We ran HSE06 hybrid DFT on Ga on In's site next to N on O's site in bixbyite In2O3 (Ia-3) (charge +3, spin 1, on the In site with 6 O at a mean 2.19 Å, about C1 symmetry, nucleus: In with 6 O at 2.09 to 2.48 Å, 3.36 Å from the atom with the most spin) (remark: the ground state is unsure) and found that its quadrupole coupling eQVzz/h of ¹¹⁵In is 294 MHz, its field-gradient asymmetry η is 0.04, its net spin on the atom (in its Voronoi cell) is 0.006 electrons, its net p spin on the atom (in its PAW sphere) is 0.002 electrons and its net d spin on the atom (in its PAW sphere) is 0.003 electrons.